Computed values

Crystal, Symmetry, Case, Theory, Remark, Result, experiment
rhombohedral Na1 Sb1 Se1 Te1, R3m, -, PBEsol, doubtful, hole effective mass m_h* harmonically averaged over directions 0.458 m_0, -
tetragonal Ag1 Cu1 In4, I422, -, PBE, -, volume per atom 21.9 Å³ per atom, -
(010) orthorhombic Ge1 O4 Ti1 surface, Cmmm, 16.3 Å slab, PBE, -, CBM depth below vacuum 6.52 eV, -
cubic Co3 Ni1 Si8, Pm-3m, "Al substituting for Si, sublattice concentration 1/16", PBEsol, doubtful: it includes the strain energy of another functional's geometry, substitution energy 0.22 eV, -
InAl2P3, P3m1, "Pb substituting for Al (site 2 of 2), 1 in 8", B3LYP, doubtful, total spin moment per cell 0.500 μ_B; highest spin moment of any atom 0.059 μ_B, -
monoclinic Li2 O4 Se1, P2₁/c, -, PBE+D3, doubtful: it includes the strain energy of another functional's geometry, ΔE_f -1.52 eV atom⁻¹, "Li2 O4 Se1 (R-3): formation enthalpy -1127.7 kJ/mol, or -1.6697 eV/atom (single crystal, 298.15 K, solution calorimetry)"
monoclinic Ga2 O7 P1 Sc1, Cm, -, PBEsol, -, electron band mass 0.47 m_0, -
Bi3 Sb1 Te6, -, "neutral Te vacancy (site 4 of 6) in a sheet, 20-atom host supercell", rSCAN, -, ionization energy 4.72 eV, -